Computed values

Mo(110) under a methylated silica monolayer that faces it with 4 metal-bound oxygens per Si8O12 cell, a model of a low-k dielectric | r2SCAN (remark: not checked against measurements; an idealized interface) | energy gained as the hydroxylated monolayer bonds to the metal and releases H2 (positive if favorable): 0.935 J/m²
Rh(111) under a methylated silica monolayer that faces it with 2 metal-bound oxygens and 2 hydroxyl groups per Si8O12 cell, representing a low-k dielectric | RPA (remark: not checked against measurements; an idealized interface; sensitive to the k-points) | energy gained as the hydroxylated monolayer bonds to the metal and releases H2 (positive if favorable): 0.122 J/m²
Ir(111) under a methylated silica monolayer that faces it with 2 metal-bound oxygens and 2 hydroxyl groups per Si8O12 cell, representing a low-k dielectric | r2SCAN+rVV10 (remark: not checked against measurements; an idealized interface) | energy gained as the hydroxylated monolayer bonds to the metal and releases H2 (positive if favorable): 0.273 J/m²
Cu(111) under a methylated silica monolayer that faces it with 2 metal-bound oxygens and 2 hydroxyl groups per Si8O12 cell, a model of a low-k dielectric | RPA (remark: not checked against measurements; an idealized interface; sensitive to the k-points) | energy gained as the hydroxylated monolayer bonds to the metal and releases H2 (positive if favorable): 0.128 J/m²